compound & space group & system & functional & remark & γ$_{surf}$ [J m⁻²] \\
\hline
HfTiGe$_2$(010) & Amm2 & 3.8 Å film & MACE-MPA-0 (machine-learned potential) & doubtful & 1.52 \\